Relaxed structures from a DFT study of Cu on Ga's site at the Ga core of the 30° Shockley partial in GaSb (F-43m)

They can include metastable forms and reference structures, such as a clean host or a free molecule. Learned potentials proposed many of the starting structures, and made any amorphous part.

The defect in the dipole's cell (CuGa287Sb288), relaxed in r2SCAN:
576
Lattice="23.1983 -21.2788 1.0439 21.9976 21.2788 -0.9209 0 0 17.3492" pbc="T T T"
Sb 13.515 10.175 -0.38
Ga 16.038 11.062 -0.256
Ga 31.074 11.07 -0.31
Sb 18.609 6.636 -0.191
Ga 21.12 7.51 -0.154
Ga 28.625 7.508 -0.205
Sb 21.087 10.166 -0.176
Sb 28.592 10.159 -0.22
Ga 23.594 11.045 -0.168
Sb 16.058 13.73 -0.241
Ga 18.582 14.605 -0.163
Ga 26.092 14.586 -0.168
Sb 23.712 3.083 -0.06
Ga 18.679 3.983 -0.114
Ga 26.205 3.969 -0.081
Sb 26.132 6.622 -0.15
Sb 23.592 13.702 -0.139
Sb 26.118 17.242 -0.094
Sb 18.64 17.266 -0.09
Ga 21.164 18.159 -0.051
Sb 21.35 -0.45 0.087
Ga 16.471 0.45 0.068
Ga 23.841 0.431 0.077
Ga 21.502 -3.102 0.203
Sb 14.025 -0.481 0.154
Ga 14.04 -3.143 0.305
Ga 29.058 -3.108 0.291
Sb 31.685 -7.516 0.449
Ga 11.61 -6.825 0.498
Sb 11.629 -4.212 0.506
Sb 34.212 -3.904 0.464
Sb 9.078 -7.578 0.639
Ga 34.203 -6.582 0.556
Ga 6.607 -3.133 0.767
Ga 36.751 -3.037 0.901
Sb 6.649 -0.455 0.927
Ga 4.212 0.479 1.032
Sb 44.528 -0.448 1.129
Ga 42.029 0.451 1.162
Sb 36.88 -0.384 1.323
Sb 4.564 3.119 1.294
Ga 7.12 3.987 1.37
Sb 7.177 6.648 1.478
Ga 37.29 4.052 1.593
Sb 37.344 6.692 1.64
Ga 9.714 7.496 1.696
Sb 12.363 3.044 1.834
Sb 34.806 3.217 1.808
Ga 32.36 7.566 1.802
Sb 32.341 10.205 1.829
Ga 12.254 11.089 1.763
Sb 14.813 6.634 1.869
Sb 17.309 10.18 1.928
Sb 10.368 -0.674 2.003
Ga 14.87 3.974 1.956
Ga 29.95 3.978 2.027
Sb 22.379 6.623 2.026
Sb 29.888 6.634 1.953
Ga 17.33 7.52 1.958
Ga 24.881 7.501 2.021
Sb 24.844 10.156 1.998
Ga 27.342 11.037 1.957
Ga 19.825 11.057 1.985
Sb 19.833 13.717 2.011
Sb 27.331 13.688 1.983
Ga 22.345 14.599 2.034
Sb 19.951 3.09 2.08
Sb 27.467 3.084 2.093
Ga 22.453 3.969 2.098
Sb 22.393 17.258 2.111
Ga 24.9 18.153 2.097
Sb 25.131 -0.457 2.247
Sb 32.487 -0.446 2.203
Ga 27.619 0.431 2.224
Sb 20.234 -18.169 2.346
Ga 22.746 -17.271 2.323
Sb 17.623 -0.449 2.299
Ga 12.738 0.437 2.265
Ga 20.114 0.442 2.261
Sb 22.821 -14.615 2.415
Ga 25.334 -13.73 2.433
Ga 22.828 -6.643 2.446
Sb 22.77 -3.989 2.382
Ga 17.759 -3.102 2.4
Ga 25.273 -3.11 2.395
Ga 17.838 -13.71 2.479
Sb 17.848 -11.06 2.512
Sb 25.362 -11.071 2.471
Ga 20.346 -10.178 2.468
Ga 27.878 -10.193 2.523
Sb 20.327 -7.524 2.456
Sb 27.872 -7.534 2.503
Ga 15.315 -6.66 2.533
Sb 15.277 -4.006 2.482
Sb 30.349 -3.989 2.502
Ga 30.387 -6.647 2.589
Ga 10.337 -3.263 2.612
Ga 32.858 -3.062 2.561
Ga 34.788 0.703 2.648
Sb 32.939 -11.104 2.693
Ga 12.849 -10.219 2.655
Sb 12.835 -7.577 2.69
Sb 35.474 -7.512 2.753
Ga 7.826 -6.715 2.827
Sb 7.841 -4.072 2.883
Ga 38.004 -6.654 2.967
Sb 38.056 -3.991 3.038
Ga 8.109 0.452 2.987
Ga 40.602 -3.126 3.138
Sb 3.023 -0.456 3.192
Ga 0.541 0.457 3.237
Sb 40.867 -0.47 3.349
Ga 38.405 0.408 3.409
Sb 8.432 3.067 3.525
Sb 38.529 3.092 3.699
Ga 36.109 7.561 3.832
Ga 10.999 3.882 3.924
Sb 10.994 6.572 3.897
Ga 33.627 4.167 3.985
Sb 33.59 6.775 3.982
Ga 13.515 7.497 4.011
Sb 13.516 10.176 3.959
Ga 31.097 11.049 4.027
Sb 18.601 6.63 4.145
Ga 28.642 7.514 4.13
Sb 28.6 10.165 4.116
Ga 16.039 11.059 4.086
Sb 16.058 13.725 4.107
Sb 16.156 3.089 4.168
Sb 31.212 3.088 4.184
Ga 18.671 3.974 4.225
Sb 26.148 6.621 4.188
Ga 21.112 7.509 4.183
Sb 21.085 10.167 4.157
Ga 23.593 11.05 4.166
Sb 23.599 13.709 4.192
Ga 18.581 14.597 4.186
Ga 26.104 14.596 4.166
Sb 26.15 17.256 4.236
Sb 23.725 3.085 4.28
Ga 26.218 3.965 4.259
Sb 18.636 17.256 4.267
Ga 21.155 18.152 4.297
Sb 28.818 -0.458 4.446
Sb 21.412 -0.448 4.422
Ga 16.302 0.445 4.436
Ga 23.903 0.435 4.418
Ga 31.287 0.41 4.396
Sb 23.984 -18.162 4.485
Ga 19.011 -17.268 4.541
Ga 26.51 -17.263 4.51
Ga 21.516 -3.101 4.543
Sb 13.798 -0.476 4.546
Sb 19.078 -14.611 4.627
Sb 26.588 -14.607 4.605
Ga 21.578 -13.723 4.595
Sb 21.596 -11.066 4.633
Ga 24.102 -10.183 4.637
Sb 24.088 -7.527 4.624
Ga 19.078 -6.643 4.628
Sb 19.023 -3.99 4.568
Sb 26.547 -3.997 4.586
Ga 14.012 -3.125 4.645
Ga 29.054 -3.104 4.636
Ga 29.114 -13.728 4.678
Sb 29.153 -11.063 4.706
Ga 16.604 -10.18 4.693
Sb 16.584 -7.531 4.687
Ga 26.598 -6.652 4.657
Sb 14.119 -11.084 4.788
Ga 31.679 -10.183 4.833
Sb 31.696 -7.507 4.781
Ga 11.547 -6.651 4.844
Sb 34.243 -3.885 4.792
Ga 34.216 -6.571 4.882
Sb 11.524 -3.98 4.858
Sb 9.073 -7.579 4.979
Ga 6.663 -3.142 5.096
Ga 36.817 -3.086 5.217
Sb 6.903 -0.475 5.199
Ga 34.901 0.699 5.164
Ga 4.399 0.454 5.314
Sb 44.508 -0.458 5.52
Sb 37.198 -0.463 5.608
Ga 42.035 0.455 5.579
Sb 4.587 3.111 5.617
Ga 7.132 3.979 5.687
Sb 7.187 6.644 5.802
Ga 37.347 4.069 5.892
Sb 37.365 6.705 5.976
Ga 9.72 7.497 6.025
Sb 34.884 3.195 6.073
Ga 12.254 11.097 6.098
Sb 12.322 3.025 6.189
Sb 14.8 6.616 6.211
Ga 32.366 7.56 6.197
Sb 32.345 10.201 6.191
Ga 14.849 3.95 6.3
Ga 29.96 3.977 6.338
Sb 29.89 6.633 6.297
Ga 17.322 7.504 6.297
Sb 17.308 10.164 6.264
Sb 24.841 10.156 6.332
Ga 19.825 11.045 6.322
Ga 27.339 11.033 6.293
Sb 19.843 13.704 6.347
Sb 27.323 13.684 6.324
Sb 19.954 3.093 6.414
Sb 27.477 3.082 6.441
Ga 22.454 3.971 6.432
Sb 22.379 6.625 6.359
Ga 24.881 7.502 6.35
Ga 22.353 14.594 6.369
Sb 22.407 17.252 6.443
Ga 24.914 18.156 6.424
Sb 32.787 -0.37 6.488
Sb 17.652 -0.453 6.57
Sb 25.141 -0.453 6.626
Ga 20.135 0.444 6.559
Ga 27.635 0.431 6.628
Sb 20.243 -18.161 6.694
Ga 22.751 -17.262 6.67
Sb 22.777 -3.984 6.726
Ga 17.76 -3.106 6.724
Ga 25.281 -3.106 6.739
Sb 22.825 -14.606 6.756
Ga 17.856 -13.7 6.813
Ga 25.335 -13.715 6.774
Sb 25.369 -11.058 6.809
Ga 20.354 -10.171 6.809
Sb 20.33 -7.518 6.801
Sb 27.889 -7.516 6.839
Ga 22.832 -6.638 6.788
Sb 15.279 -4.01 6.802
Sb 30.385 -3.958 6.833
Ga 12.57 0.421 6.764
Sb 17.856 -11.051 6.853
Ga 27.886 -10.177 6.863
Ga 15.321 -6.663 6.858
Ga 30.409 -6.624 6.922
Ga 32.9 -3.012 6.882
Sb 32.941 -11.102 7.028
Ga 12.85 -10.222 6.957
Sb 12.839 -7.582 6.954
Sb 35.469 -7.501 7.093
Ga 10.305 -3.257 7.135
Ga 7.816 -6.721 7.166
Ga 38.003 -6.657 7.318
Sb 7.814 -4.082 7.253
Sb 38.053 -3.994 7.403
Ga 40.592 -3.116 7.491
Sb 3.104 -0.452 7.462
Ga 0.632 0.46 7.531
Ga 7.93 0.478 7.49
Sb 10.287 -0.665 7.746
Sb 40.79 -0.451 7.746
Ga 38.321 0.507 7.828
Sb 8.389 3.089 7.88
Sb 38.519 3.158 8.056
Sb 10.982 6.578 8.238
Ga 36.117 7.571 8.171
Ga 10.975 3.893 8.272
Ga 33.677 3.977 8.322
Sb 33.645 6.647 8.322
Ga 13.508 7.498 8.348
Sb 13.514 10.176 8.292
Ga 16.042 11.045 8.421
Ga 31.073 11.071 8.358
Sb 16.07 13.708 8.439
Sb 16.173 3.087 8.504
Sb 31.205 3.115 8.529
Sb 18.606 6.638 8.483
Sb 26.134 6.622 8.524
Ga 21.117 7.512 8.519
Ga 28.628 7.503 8.467
Sb 21.085 10.167 8.498
Sb 28.592 10.156 8.451
Ga 23.592 11.047 8.505
Sb 23.59 13.703 8.534
Ga 18.591 14.591 8.517
Ga 26.09 14.589 8.506
Sb 23.717 3.083 8.616
Ga 18.676 3.984 8.559
Ga 26.21 3.968 8.593
Sb 18.657 17.249 8.594
Sb 26.116 17.245 8.58
Ga 21.179 18.152 8.63
Ga 16.464 0.45 8.741
Ga 31.538 0.485 8.703
Sb 24.007 -18.159 8.818
Ga 26.527 -17.262 8.838
Sb 14.02 -0.481 8.826
Sb 21.36 -0.447 8.768
Sb 29.01 -0.441 8.778
Ga 23.856 0.432 8.765
Ga 19.026 -17.259 8.89
Sb 26.598 -14.605 8.935
Ga 21.584 -13.717 8.936
Sb 19.009 -3.984 8.906
Sb 26.574 -3.978 8.924
Ga 21.504 -3.099 8.879
Sb 19.083 -14.602 8.969
Ga 29.124 -13.735 9.009
Sb 21.606 -11.059 8.972
Sb 29.157 -11.067 9.041
Ga 16.596 -10.18 9.032
Ga 24.112 -10.174 8.976
Sb 16.569 -7.529 9.028
Sb 24.104 -7.517 8.961
Ga 19.065 -6.638 8.967
Ga 26.616 -6.636 8.993
Ga 14.037 -3.143 8.978
Ga 29.092 -3.096 8.974
Sb 14.098 -11.059 9.126
Sb 31.694 -7.503 9.121
Sb 34.228 -3.872 9.139
Ga 31.681 -10.182 9.169
Ga 11.608 -6.824 9.171
Ga 34.211 -6.562 9.225
Sb 11.627 -4.211 9.179
Sb 9.076 -7.577 9.31
Ga 6.605 -3.13 9.441
Ga 36.789 -3.068 9.57
Sb 6.644 -0.452 9.602
Ga 4.207 0.481 9.708
Sb 44.609 -0.46 9.825
Ga 42.14 0.45 9.872
Sb 37.046 -0.417 9.973
Sb 4.562 3.121 9.969
Ga 7.119 3.986 10.044
Sb 7.176 6.647 10.152
Ga 37.352 4.082 10.283
Sb 37.368 6.716 10.322
Ga 9.713 7.495 10.369
Ga 12.252 11.091 10.434
Sb 12.36 3.044 10.507
Sb 14.811 6.633 10.542
Ga 32.361 7.574 10.47
Sb 32.34 10.212 10.496
Sb 34.877 3.243 10.568
Ga 14.868 3.974 10.629
Sb 29.892 6.636 10.627
Ga 17.33 7.517 10.636
Sb 17.309 10.176 10.609
Ga 27.341 11.038 10.627
Sb 10.364 -0.672 10.673
Ga 29.952 3.979 10.709
Sb 22.376 6.625 10.698
Ga 24.878 7.504 10.691
Sb 24.842 10.158 10.671
Ga 19.826 11.052 10.663
Sb 19.837 13.711 10.693
Sb 27.33 13.689 10.655
Ga 22.348 14.595 10.714
Sb 19.947 3.092 10.752
Sb 27.472 3.085 10.767
Ga 22.449 3.972 10.768
Sb 22.398 17.252 10.795
Ga 24.905 18.151 10.777
Sb 25.174 -0.449 10.924
Ga 12.734 0.437 10.938
Ga 20.104 0.444 10.93
Ga 27.682 0.434 10.914
Sb 20.265 -18.164 11.032
Ga 22.767 -17.263 11.005
Sb 17.616 -0.448 10.97
Sb 32.675 -0.403 11.039
Sb 22.833 -14.607 11.093
Ga 25.344 -13.721 11.11
Sb 25.371 -11.062 11.147
Ga 20.357 -10.168 11.143
Sb 20.335 -7.516 11.131
Ga 22.837 -6.634 11.119
Sb 22.781 -3.981 11.055
Ga 17.758 -3.101 11.074
Ga 25.286 -3.101 11.069
Ga 17.861 -13.695 11.157
Sb 17.859 -11.048 11.188
Ga 27.887 -10.181 11.198
Sb 27.886 -7.52 11.178
Ga 15.315 -6.658 11.207
Sb 15.275 -4.004 11.156
Sb 30.384 -3.966 11.183
Ga 12.848 -10.214 11.328
Ga 30.404 -6.631 11.265
Ga 10.335 -3.261 11.285
Ga 32.912 -3.06 11.278
Sb 32.938 -11.104 11.367
Sb 12.834 -7.573 11.363
Sb 35.47 -7.509 11.428
Ga 35.065 0.71 11.385
Ga 7.824 -6.713 11.497
Ga 38.008 -6.675 11.64
Sb 7.839 -4.07 11.555
Sb 38.063 -4.018 11.716
Ga 8.106 0.453 11.662
Ga 40.61 -3.143 11.816
Sb 3.044 -0.459 11.883
Ga 0.569 0.454 11.942
Sb 40.938 -0.491 12.03
Ga 38.501 0.412 12.064
Sb 8.43 3.067 12.2
Sb 38.552 3.093 12.391
Ga 36.114 7.575 12.511
Ga 10.998 3.881 12.599
Sb 10.993 6.571 12.572
Sb 13.514 10.175 12.632
Ga 33.605 4.215 12.691
Sb 33.589 6.812 12.653
Ga 13.514 7.497 12.685
Ga 31.093 11.057 12.695
Sb 16.154 3.09 12.842
Sb 18.6 6.63 12.822
Ga 28.637 7.519 12.8
Sb 21.086 10.166 12.835
Sb 28.598 10.17 12.787
Ga 23.594 11.048 12.842
Ga 16.036 11.059 12.766
Sb 16.053 13.726 12.789
Ga 26.106 14.594 12.842
Sb 23.719 3.087 12.948
Sb 31.205 3.111 12.874
Ga 18.67 3.974 12.9
Ga 26.21 3.97 12.928
Sb 26.144 6.625 12.857
Ga 21.112 7.509 12.858
Sb 23.602 13.707 12.87
Ga 18.579 14.593 12.865
Sb 26.154 17.253 12.914
Sb 18.632 17.251 12.952
Ga 21.153 18.148 12.977
Sb 21.404 -0.448 13.084
Sb 28.892 -0.441 13.141
Ga 16.298 0.446 13.108
Ga 23.892 0.437 13.07
Sb 23.994 -18.162 13.169
Ga 19.029 -17.264 13.223
Ga 26.516 -17.263 13.19
Sb 19.023 -3.988 13.24
Ga 21.516 -3.1 13.213
Sb 13.795 -0.476 13.22
Ga 31.384 0.447 13.201
Sb 19.086 -14.608 13.307
Sb 26.59 -14.608 13.283
Ga 21.585 -13.719 13.272
Sb 21.601 -11.062 13.309
Ga 24.107 -10.178 13.311
Sb 24.094 -7.521 13.298
Ga 19.079 -6.64 13.301
Ga 26.606 -6.643 13.331
Sb 26.56 -3.986 13.259
Ga 14.011 -3.124 13.319
Ga 29.072 -3.095 13.316
Ga 29.114 -13.73 13.354
Sb 29.15 -11.068 13.382
Ga 16.606 -10.174 13.368
Sb 16.585 -7.526 13.361
Sb 14.12 -11.073 13.461
Ga 31.675 -10.192 13.508
Sb 31.687 -7.518 13.46
Ga 11.546 -6.648 13.518
Sb 11.523 -3.978 13.532
Sb 34.22 -3.92 13.509
Sb 9.072 -7.573 13.649
Ga 34.205 -6.594 13.566
Ga 6.666 -3.144 13.773
Ga 36.775 -3.091 13.851
Sb 6.913 -0.477 13.88
Cu 34.734 0.714 13.947
Sb 36.95 -0.429 14.029
Ga 4.411 0.451 14.001
Sb 44.503 -0.462 14.212
Ga 42.024 0.448 14.279
Sb 4.591 3.109 14.297
Ga 7.134 3.978 14.364
Sb 7.188 6.642 14.478
Ga 37.266 4.05 14.558
Sb 37.35 6.691 14.649
Sb 34.812 3.123 14.713
Ga 9.72 7.494 14.701
Ga 12.253 11.089 14.775
Sb 12.324 3.025 14.865
Sb 14.8 6.617 14.886
Ga 32.352 7.585 14.867
Sb 17.307 10.167 14.942
Sb 32.337 10.219 14.862
Ga 14.85 3.951 14.975
Ga 29.935 3.995 15.022
Sb 22.38 6.625 15.033
Sb 29.879 6.648 14.968
Ga 17.321 7.505 14.974
Ga 24.881 7.502 15.025
Sb 24.842 10.155 15.007
Ga 19.825 11.045 15
Ga 27.34 11.033 14.968
Sb 19.841 13.704 15.026
Sb 27.325 13.683 15
Ga 22.352 14.593 15.046
Sb 19.953 3.092 15.087
Sb 27.457 3.087 15.107
Ga 22.453 3.971 15.104
Sb 22.407 17.251 15.121
Ga 24.915 18.154 15.101
Sb 17.651 -0.453 15.241
Ga 20.132 0.443 15.226
Sb 25.107 -0.458 15.274
Sb 32.859 -0.375 15.304
Ga 27.586 0.432 15.264
Sb 20.244 -18.167 15.377
Ga 22.752 -17.266 15.351
Sb 22.821 -14.611 15.435
Sb 22.771 -3.988 15.397
Ga 17.76 -3.105 15.398
Ga 25.274 -3.11 15.406
Ga 12.574 0.421 15.44
Ga 17.841 -13.707 15.486
Ga 25.331 -13.721 15.451
Sb 17.85 -11.056 15.527
Sb 25.363 -11.064 15.484
Ga 20.348 -10.175 15.483
Ga 27.879 -10.187 15.538
Sb 20.326 -7.522 15.474
Sb 27.878 -7.528 15.515
Ga 15.321 -6.661 15.533
Ga 22.828 -6.642 15.46
Sb 15.279 -4.009 15.476
Sb 30.368 -3.981 15.514
Ga 12.848 -10.218 15.632
Sb 12.839 -7.579 15.629
Ga 30.395 -6.64 15.601
Ga 32.864 -3.011 15.591
Sb 32.94 -11.106 15.704
Sb 35.464 -7.514 15.772
Ga 7.819 -6.724 15.843
Ga 10.308 -3.258 15.812
Sb 7.818 -4.085 15.929
Ga 37.984 -6.629 15.985
Sb 38.017 -3.956 16.068
Sb 3.1 -0.454 16.144
Ga 40.56 -3.104 16.155
Ga 0.624 0.454 16.217
Ga 7.939 0.478 16.168
Sb 10.293 -0.666 16.426
Sb 40.619 -0.43 16.366
Ga 38.066 0.5 16.42
Sb 8.393 3.089 16.557
Sb 38.459 3.137 16.714
Ga 36.098 7.566 16.84
Ga 10.978 3.893 16.949
Ga 33.64 4.005 16.926
Sb 10.984 6.579 16.914
Sb 33.618 6.663 16.984
Ga 13.51 7.498 17.024
Sb 16.175 3.087 17.179
Sb 31.176 3.112 17.19
Ga 31.364 0.459 17.304
Sb 28.885 -0.458 17.421
Sb 24.006 -18.164 17.496
Ga 26.527 -17.265 17.516
Ga 18.981 -17.278 17.553
Sb 19.061 -14.618 17.641
Sb 26.595 -14.61 17.61
Ga 21.566 -13.729 17.61
Sb 21.594 -11.071 17.646
Sb 24.09 -7.53 17.635
Ga 19.062 -6.641 17.64
Sb 19.007 -3.987 17.58
Sb 26.549 -3.994 17.596
Ga 29.122 -13.74 17.685
Sb 29.152 -11.074 17.716
Ga 16.59 -10.183 17.705
Ga 24.1 -10.186 17.65
Sb 16.567 -7.531 17.702
Ga 26.6 -6.65 17.667
Sb 14.093 -11.063 17.8
Ga 31.676 -10.191 17.845
